DFT results

compound & symmetry & theory & result \\
\hline
tetragonal tantalum antimonide TaSb & No. 129 & r2SCAN+rVV10 & absolute value of eQV_zz/h at the antimony nucleus 87.3 MHz; position of the highest-frequency peak in the antimony NQR spectrum 26.2 MHz \\
tetragonal ZnCrAsO6 & No. 102 & r2SCAN+U & absolute value of eQV_zz/h at the chromium nucleus 19.1 MHz; position of the highest-frequency peak in the chromium NQR spectrum 9.75 MHz; EFG tensor eigenvalue Vzz for As -7.01 ×10²¹ V/m²; EFG asymmetry parameter η at the As site 0.13; absolute value of eQV_zz/h at the arsenic nucleus 52.7 MHz; position of the highest-frequency peak in the arsenic NQR spectrum 26.4 MHz \\
Zr2TiZn6 & P6/mmm & DFT (r2SCAN) & absolute value of eQV_zz/h at the titanium nucleus 32.1 MHz; position of the highest-frequency peak in the titanium NQR spectrum 6.87 MHz; EFG tensor eigenvalue Vzz for Zn 5.52 ×10²¹ V/m²; EFG asymmetry parameter η at the Zn site 0.41; absolute value of eQV_zz/h at the zinc nucleus 16.3 MHz; position of the highest-frequency peak in the zinc NQR spectrum 4.73 MHz \\
hexagonal La-Ni-Pt compound LaNiPt & No. 187 & DFT (r2SCAN) & absolute value of eQV_zz/h at the nickel nucleus 10.3 MHz; position of the highest-frequency peak in the nickel NQR spectrum 5.14 MHz \\
V2Ni3Si & R-3m & DFT (r2SCAN) & absolute value of eQV_zz/h at the nickel nucleus 5.94 MHz; position of the highest-frequency peak in the nickel NQR spectrum 3.25 MHz; EFG tensor eigenvalue Vzz for Si -2.36 ×10²¹ V/m²; EFG asymmetry parameter η at the Si site 0.00 \\
stannite Cu2CoSiS4 & - & DFT (r2SCAN) & absolute value of eQV_zz/h at the sulfur nucleus 16.7 MHz; position of the highest-frequency peak in the sulfur NQR spectrum 8.45 MHz \\
monoclinic calcium scandium fluoride CaScF5 & No. 15 & DFT (r2SCAN) & absolute value of eQV_zz/h at the scandium nucleus 23.2 MHz; position of the highest-frequency peak in the scandium NQR spectrum 4.71 MHz \\
tetragonal calcium platinum aluminum germanide Ca2Pt3Al4Ge & No. 115 & DFT (r2SCAN) & absolute value of eQV_zz/h at the germanium nucleus 59.7 MHz; position of the highest-frequency peak in the germanium NQR spectrum 9.95 MHz \\
ScVRu2 & P4/mmm & DFT (r2SCAN) & absolute value of eQV_zz/h at the vanadium nucleus 1.04 MHz; position of the highest-frequency peak in the vanadium NQR spectrum 0.223 MHz; EFG tensor eigenvalue Vzz for Ru 1.86 ×10²¹ V/m²; EFG asymmetry parameter η at the Ru site 0.00; absolute value of eQV_zz/h at the ruthenium nucleus 20.7 MHz; position of the highest-frequency peak in the ruthenium NQR spectrum 6.22 MHz \\
trigonal yttrium chromium molybdenum oxide YCrMoO6 & No. 163 & r2SCAN+U & absolute value of eQV_zz/h at the oxygen nucleus 1.23 MHz; position of the highest-frequency peak in the oxygen NQR spectrum 0.333 MHz \\
SrPd4BiAs2 & P4/mmm & DFT (r2SCAN) & absolute value of eQV_zz/h at the bismuth nucleus 178 MHz; position of the highest-frequency peak in the bismuth NQR spectrum 29.7 MHz; EFG tensor eigenvalue Vzz for As 14.4 ×10²¹ V/m²; EFG asymmetry parameter η at the As site 0.00; absolute value of eQV_zz/h at the arsenic nucleus 108 MHz; position of the highest-frequency peak in the arsenic NQR spectrum 54.1 MHz \\
monoclinic sodium lithium iron iodide NaLiFeI5 & No. 15 & r2SCAN+U+rVV10 & absolute value of eQV_zz/h at the lithium nucleus 0.162 MHz; position of the highest-frequency peak in the lithium NQR spectrum 0.082 MHz; EFG tensor eigenvalue Vzz for Fe -0.28 ×10²¹ V/m²; EFG asymmetry parameter η at the Fe site 0.94 \\
hexagonal Sc4SbN2S & No. 187 & DFT (r2SCAN) & absolute value of eQV_zz/h at the nitrogen nucleus 0.046 MHz; position of the highest-frequency peak in the nitrogen NQR spectrum 0.035 MHz; EFG tensor eigenvalue Vzz for S 3.20 ×10²¹ V/m²; EFG asymmetry parameter η at the S site 0.00; absolute value of eQV_zz/h at the sulfur nucleus 5.38 MHz; position of the highest-frequency peak in the sulfur NQR spectrum 2.69 MHz \\
AlHSe & Pnnm & r2SCAN+rVV10 & absolute value of eQV_zz/h at the hydrogen nucleus 0.072 MHz; position of the highest-frequency peak in the hydrogen NQR spectrum 0.055 MHz; EFG tensor eigenvalue Vzz for Se -11.4 ×10²¹ V/m²; EFG asymmetry parameter η at the Se site 0.12 \\
tetragonal Sc-Ru-Cu compound Sc2RuCu & No. 123 & DFT (r2SCAN) & absolute value of eQV_zz/h at the ruthenium nucleus 68.4 MHz; position of the highest-frequency peak in the ruthenium NQR spectrum 20.5 MHz; EFG tensor eigenvalue Vzz for Cu -1.72 ×10²¹ V/m²; EFG asymmetry parameter η at the Cu site 0.00; absolute value of eQV_zz/h at the copper nucleus 9.15 MHz; position of the highest-frequency peak in the copper NQR spectrum 4.58 MHz \\
orthorhombic potassium barium iron oxide KBaFeO3 & No. 64 & r2SCAN+U & absolute value of eQV_zz/h at the barium nucleus 42.0 MHz; position of the highest-frequency peak in the barium NQR spectrum 23.2 MHz; EFG tensor eigenvalue Vzz for Fe 4.58 ×10²¹ V/m²; EFG asymmetry parameter η at the Fe site 0.54 \\